Computed values

- V<sub>2</sub>O<sub>5</sub> [C2, no. 5]: derived from perturbation theory for the dielectric response (r2SCAN) largest principal Born effective charge of V 9.76 e, greatest of the three principal refractive indices 2.69